Calculated properties

Calculations on a (10-10)-oriented surface of NbSiC2 (P63mc) (d_slab = 5.5 Å) with DFT (PBEsol) yield a conduction band minimum below the vacuum level of 4.9 eV.
With DFT (PBE), we obtain for S-site Se in galena (lead sulphide) (site fraction 1/16) a lattice constant a of 6.027 Å, a mean distance between the dopant and its 6 nearest neighbours of 3.059 Å and a per-atom volume change ΔV/V0 of 0.681 %.
Experiment gives ZrAl3 (phase not stated) a work function of 3.31 eV (1400 K, approximate). Calculations on a (100)-oriented surface of D023 zirconium trialuminide (I4/mmm) (d_slab = 4.0 Å) with DFT (PBE) yield a work function Φ of 3.9 eV.
With DFT (r2SCAN), we obtain for SnGeSi4O12 (C222) a conduction-band effective mass of 0.80 m_0.
With PW91, we obtain for an atomically thin sheet of Pt3VSe8 (P-3m1) (2-layer stack) a total magnetic moment per atom of 0.1 μ_B/atom.
Calculations on the (10-10) surface of wurtzite AlP (P63mc) (6.7 Å film) with DFT (PBE) (remark: doubtful: it includes the strain energy of another functional's geometry) yield a surface energy per unit area of 0.8 J m-2.
Calculations on Al-site Zn in AlVO4 (aluminum orthovanadate) (P63mc) (site fraction 1/6) with DFT (PBE) yield a total spin magnetic moment of the cell of 1.004 Bohr magnetons and a largest single-site spin moment (m_max) of 0.064 Bohr magnetons.
With MACE-MPA-0 (machine-learned potential), we obtain for Ba2GeSe2TeS (Pm) a volume per atom of 33 A^3/atom.
With DFT (PBEsol), we obtain for the (11-20) surface of PbSn (R-3m) (8.5 Å film) a surface energy per unit area of 0.4 J m-2.
In experiments on TiO2 (brookite, Pbca), the mean surface energy is 1 J/m² (calorimetry). With DFT (LDA), we obtain for a (010)-oriented surface of brookite titanium(IV) oxide (Pbca) (d_slab = 4.6 Å) a surface energy per unit area of 1.1 J m-2.
With SCAN, we obtain for CrGe2Se3 (Immm) (remark: doubtful: it includes the strain energy of another functional's geometry) a heat of formation of -0.3 eV atom⁻¹.
With DFT (r2SCAN), we obtain for the (100) surface of marcasite-type FeSe2 (Pnnm) (11.8 Å film) a work function Φ of 4.7 eV.
With DFT (PBEsol), we obtain for a neutral As-on-Se antisite defect (site 1 of 2) in a sheet of As2Se3 (arsenic(III) selenide) (30-atom simulation cell) a total spin magnetic moment of the cell of 1 Bohr magnetons and a largest single-site spin moment (m_max) of 0.227 Bohr magnetons.
Calculations on a (010)-oriented surface of GeSi2N4 (P21/m) (d_slab = 6.0 Å) with HSE06@PBE yield a calculated band gap Eg of 3.0 eV.
Calculations on an atomically thin sheet of ZrHfS3Te with DFT (PBEsol) (remark: doubtful) yield an ionization potential of 5.0 eV.
Calculations on Zn2HgCd2S5 (R3m) with r2SCAN+D3(BJ) yield a calculated largest Eg near the Fermi energy of 1.052 eV and a calculated energy of the lowest unoccupied state relative to the highest occupied state of 1.052 eV.